DFT results

With r²SCAN+rVV10, we obtain for BiPt2Se3 [P-3m1] an occupation n_6s per Bi atom of 1.9, a normalized first moment of the occupied Bi 6s projected density of states about E_F of -11.01 eV, an occupation n_6p per Bi atom of 2.9, a normalized first moment of the occupied Bi 6p projected density of states about E_F of -3.27 eV, an occupation n_5d per Pt atom of 8.7 and a normalized first moment of the occupied Pt 5d projected density of states about E_F of -3.99 eV.